DFT results

Compound & Symmetry & System & Theory & Remark & Result \\
\hline
MgZnO2 & P3m1 & P3m1 order with 17% unlike pairs & DFT (LDA) & doubtful: it includes the strain energy of another functional's geometry & energy relative to the P3m1 order with 33% unlike pairs 2.242 meV/atom \\
CoPd & P4/mmm & - & EAM (force field) & - & volume 13 Å³ per atom \\
TlNaSb2Te4 & C2/m & - & PBE+D3 & - & hole mass (harmonic mean over directions) 0.154 m_e \\
Cr3P & I-4 & - & DFT-r2SCAN & doubtful: the average over energy may be far from the value at the Fermi level itself, and can even change the other way & density of states within about 0.4 eV of the Fermi level 0.944 states/eV per atom \\
WReS4 & P-6m2 & at 4.5 GPa & r2SCAN+rVV10 & - & net magnetic moment 0.1 μB per atom \\
In6N5P & P3m1 & - & DFT-r2SCAN & - & volume 17 Å³ per atom \\
ZnHgMg2Se4 & P4mm & - & vdW-DF-cx & doubtful: it relaxed to a cell whose proportions differ from the given one's by over 8% & lowest optical phonon at the zone centre (negative if imaginary) -79.80 cm⁻¹ \\
Li4Nb3V5O16 & Cm & - & PBE+U & - & lattice constant a 10.50 Å; lattice constant b 6.027 Å; lattice constant c 9.856 Å; β of the conventional cell 91.10 ° \\